DFT results

amorphous Ga-Zn oxide (Ga:Zn = 1:2), O atom (bonded to 1 Ga and 2 Zn; 3.01 Å from the defect) at an O vacancy (charge 0; the missing O was bonded to 1 Ga and 2 Zn; nearest metals Ga at 1.5 Å, Zn at 1.5 Å, Zn at 2.1 Å, Ga at 3.2 Å and Zn at 3.4 Å); LAK on r2SCAN geometries (remark: such values missed their lab check; a learned potential made the glass); oxygen-17 quadrupolar coupling C_Q 3.62 MHz
amorphous In-Ga-Zn oxide (In:Ga:Zn = 5:1:6), O atom (bonded to 2 In and 2 Zn at 1.97 to 2.33 Å), defect-free, quenched sample 5; r2SCAN with semicore states (remark: such values missed their lab check; a learned potential made the glass; the sign means little, as η is near 1); oxygen-17 quadrupolar coupling C_Q -2.94 MHz
amorphous In-Ga-Zn-O (In:Ga:Zn = 2:3:1), O atom (bonded to 3 In and 1 Zn; 3.58 Å from the defect) at an O vacancy holding one H (charge -1; as H on metal; the missing O was bonded to 1 In, 1 Ga and 1 Zn; nearest metals In at 1.8 Å, Zn at 2.1 Å, Ga at 2.3 Å, In at 3.2 Å and In at 3.3 Å); r²SCAN (remark: such values missed their lab check; a learned potential made the glass; it may ionize in a larger cell; metals trap two of the electrons, and in HSE06 such forms are almost never as stable as charge +1; includes a lasting rearrangement of the glass); oxygen-17 quadrupolar coupling C_Q -2.07 MHz; electric-field-gradient (EFG) asymmetry η 0.24
amorphous Ga-Zn-O with Ga:Zn = 1:5, O atom (bonded to 4 Zn; 3.20 Å from the defect) at interstitial H (charge -1; as a hydroxyl; nearest metals Zn at 2.5 Å, Zn at 2.5 Å, Zn at 2.8 Å, Zn at 2.9 Å and Ga at 3.0 Å); r²SCAN (remark: such values missed their lab check; a learned potential made the glass; metals trap two of the electrons, and in HSE06 such forms are almost never as stable as charge +1; includes a lasting rearrangement of the glass); oxygen-17 quadrupolar coupling C_Q -1.73 MHz; electric-field-gradient (EFG) asymmetry η 0.89
amorphous In-Zn-O with In:Zn = 1:3, O atom (bonded to 4 Zn; 3.39 Å from the defect) at an O vacancy (charge 0; the missing O was bonded to 4 Zn; nearest metals Zn at 1.6 Å, Zn at 1.8 Å, Zn at 1.9 Å, Zn at 2.1 Å and Zn at 3.5 Å); r²SCAN (remark: such values missed their lab check; a learned potential made the glass); oxygen-17 quadrupolar coupling C_Q -1.16 MHz; electric-field-gradient (EFG) asymmetry η 0.77
amorphous In-Ga-O with In:Ga = 3:1, O atom (bonded to 3 In and 1 Ga; 2.88 Å from the defect) at an O vacancy (charge +2; the missing O was bonded to 4 In; nearest metals In at 2.5 Å, In at 2.6 Å, In at 2.7 Å, In at 2.8 Å and Ga at 2.9 Å); LAK on r2SCAN geometries (remark: such values missed their lab check; a learned potential made the glass; the sign means little, as η is near 1); oxygen-17 quadrupolar coupling C_Q -3.03 MHz
amorphous In-Ga-Zn oxide (In:Ga:Zn = 2:1:3), O atom (bonded to 1 In and 3 Zn; to 1 In and 2 Zn without the defect; 3.05 Å from the defect) at interstitial H (charge -1; as H on metal; nearest metals Zn at 1.5 Å, Zn at 1.8 Å, Zn at 1.9 Å, Zn at 2.9 Å and Zn at 3.4 Å); LAK on r2SCAN geometries (remark: such values missed their lab check; a learned potential made the glass; usually not the lowest form at this charge; includes a lasting rearrangement of the glass); oxygen-17 quadrupolar coupling C_Q 3.05 MHz
amorphous In-Ga-Zn oxide (In:Ga:Zn = 1:3:2), O atom (bonded to 2 Ga and 1 Zn at 1.85 to 1.96 Å), defect-free, quenched sample 6; LAK on r2SCAN geometries (remark: such values missed their lab check; a learned potential made the glass; the sign means little, as η is near 1); oxygen-17 quadrupolar coupling C_Q -4.18 MHz